Computed values

We ran r2SCAN on interstitial H near the SiO2/GaN(1-100) interface (2.1 Å deep in the amorphous SiO2 measured from interface #1, number of bonds: 1 to O for charge +1 e, 1 to Ga for charge -1 e) (remark: one site in one model; one charge is only metastable; its depth differs with its charge; the same calculation in HSE06 missed its lab check) and found that its +1/-1 CTL relative to the GaN VBM is 2.82 eV.

When O on N's site with added H near the interface of Si3N4 on the polar faces of GaN (depth 3.9 Å in the GaN, Ga-polar (0001) face against Si3N4, interface 1) is calculated with r2SCAN (remark: one site in one model; the same calculation in HSE06 missed its lab check), the +2/0 CTL relative to the GaN VBM is 1.53 eV.